DFT results

| compound | space group | system | experiment | method | remark | result |
|---|---|---|---|---|---|---|
| Cd2Zn2Te3Se | C2 | - | - | r2SCAN+rVV10 | - | mass density 5.73 g/cc; ΔE vs. competing phases 23 meV per atom; cohesion energy 2.61 eV atom⁻¹ |
| NbBO4 | I41/amd | - | - | DD-RSH-CAM with spin-orbit coupling | - | calculated energy band gap 5.04 eV |
| La4O4SeS2 | Amm2 | - | - | DD-RSH-CAM with spin-orbit coupling | - | calculated energy band gap 3.62 eV |
| Sr4Fe4O11 | Cmmm | - | - | DFT (r2SCAN) | - | calculated minimum direct band gap 1.13 eV |
| TiMoB2 | Amm2 | (113) surface | - | DFT (r2SCAN) | - | surface formation energy 3.53 J m-2 |
| Zr4Zn2O | Fd-3m | (111) surface | - | DFT (r2SCAN) | - | surface formation energy 1.79 J m-2 |
| PbBi4Te7 | P-3m1 | - | - | optB86b-vdW | - | net magnetization 0.00 Bohr magnetons per atom |
| Pd5HgZn2 | I4/mmm | - | - | r2SCAN+rVV10 | - | net magnetization 0.00 Bohr magnetons per atom |
| Dy4MgS7 | Cm | - | - | r2SCAN+rVV10 | - | mass density 5.73 g/cc; ΔE vs. competing phases 24 meV per atom |
| stannite Cu2BeSnS4 | - | (001) surface | - | DFT (r2SCAN) | - | IP 4.84 eV |
| InSbTe3 | R3m | - | - | HSEsol | - | optical permittivity ε_opt 22.34; lowest optical phonon frequency at Γ 35 cm⁻¹; highest Γ-point phonon frequency including LO–TO splitting 176 cm⁻¹ |
| Th2N2S | P-3m1 | - | density = 9.04 g/cm³ (Ce2O2S type, X-ray density, X-ray diffraction) | r2SCANh | - | calculated minimum direct band gap 2.61 eV; calculated band-gap energy (incl. SOC) 2.31 eV; mass density 8.98 g/cc; ΔE vs. competing phases -300 meV per atom |
| ZnIn2GeN4 | Pc | temperature: 300, grain: 20 | - | DFT (r2SCAN) | - | lattice contribution to the thermal conductivity at 300 K, maximized over direction (Boltzmann equation, r2SCAN functional) 39.58 W/(m·K); r2SCAN-BTE orientationally averaged lattice thermal conductivity at 300 K in the isotopically pure limit 36.98 W/(m·K); relative weight of four-phonon processes in the scattering of heat-conducting phonons at 300 K (r2SCAN Boltzmann transport) 3.9 %; phonon mean free path at 50% cumulative lattice thermal conductivity at 300 K (BTE, r2SCAN) 291.4 nm; lattice contribution to the thermal conductivity along a at 300 K (Boltzmann transport, r2SCAN functional) 39.57 W/(m·K); κ_lat,b (300 K, BTE, r2SCAN) 31.62 W/(m·K) |
| Mg2CdSe3 | Cc | - | - | ensemble Monte Carlo (on r2SCAN's valleys corrected by HSE06) | - | transient electron drift velocity averaged over the initial 50 nm at 100 kV/cm 2.18 10⁷ cm/s; v_drift (electrons, F = 100 kV/cm) 1.44 10⁷ cm/s |
| Zn2VN3 | Cmc21 | - | - | DFT (r2SCAN) | without LO-TO splitting | maximum zone-center phonon frequency (no LO-TO splitting) 835 cm⁻¹ |
| Mn3Fe | Pmmm | - | - | r2SCAN, with independent particles | - | k_film(365 nm) 3.11; film refractive index at 365 nm 2.46 |
| NaYP4O12 | C2/c | - | - | DFT (r2SCAN) | - | optical permittivity ε_opt 2.64 |
| HfZr4N | C2/c | (11-1) surface | - | DFT (r2SCAN) | - | surface formation energy 2.03 J m-2 |
| Ba3NbAs3O | Pnma | - | - | DD-r2SCANH with spin-orbit coupling | - | calculated energy band gap 1.90 eV |
| BaPd2Bi | Pmmn | - | - | r2SCAN+rVV10 | - | heat of formation -0.67 eV atom⁻¹ |
| Rh2SnAs | P-6m2 | - | - | DFT (r2SCAN) | - | compression modulus 161 GPa |
| Mg30MnNbO32 | P4/mmm | - | - | r2SCAN+U | - | phonon mean free path at 50% cumulative lattice thermal conductivity at 300 K (BTE, r2SCAN+U) 129.4 nm; Γ_4ph/Γ_total of heat-carrying phonons at 300 K (r2SCAN+U, BTE) 3.2 % |
| BaTiN2 | P4/nmm | - | - | r2SCAN+rVV10 | - | heat of formation -1.60 eV atom⁻¹ |
| SrRh12B6 | R-3m | - | - | DFT (r2SCAN) | - | net magnetization 0.00 Bohr magnetons per atom |